Simulation summary

Mg2LuAs2 (P-3m1), keeping the Mg2LaAs2 lattice by HSE06 → DOS near E_F (about ±0.2 eV) 0.337 states/eV per atom
HfAl2Mn3 (P4/mmm), +1.8% [100]/[001] shear strain by LDA → DOS near E_F (about ±0.2 eV) 1.296 states/eV per atom, electron spin polarization in an energy window around E_F -49.17 %, largest local spin magnetic moment μ_spin 2.127 μB
La2RhPd (P4/mmm) by r2SCAN → DOS near E_F (about ±0.2 eV) 0.523 states/eV per atom, orientationally averaged unscreened plasma frequency 4.643 eV, ħω_p,ab 4.770 eV, unscreened plasma frequency along c 4.380 eV, ρ_0λ averaged over transport directions 14.31 10⁻¹⁶ Ω m², ρλ figure of merit for basal-plane transport 13.38 10⁻¹⁶ Ω m²
MoNbPd4 (Pmmm) by optB88-vdW → DOS near E_F (about ±0.2 eV) 0.647 states/eV per atom
Ti2ZrVGe2 (P-4m2), -1.5% biaxial strain in the (001) plane, other dimensions held by LDA → DOS near E_F (about ±0.2 eV) 0.810 states/eV per atom
Sc2Co3Ga (R-3m), uniaxial ε_[1-100] = +1%, ε_⊥ = 0 by r2SCAN+rVV10 → DOS near E_F (about ±0.2 eV) 1.129 states/eV per atom, E_strain 1.113 meV/atom, σ_uniaxial (tensile > 0) 2.524 GPa
NbTe (P-6m2) by OFR2 → DOS near E_F (about ±0.2 eV) 0.689 states/eV per atom, average electron speed at the Fermi level 4.359 10⁵ m/s
L12 Pt3Ag (Pm-3m) by r2SCAN → DOS near E_F (about ±0.2 eV) 0.855 states/eV per atom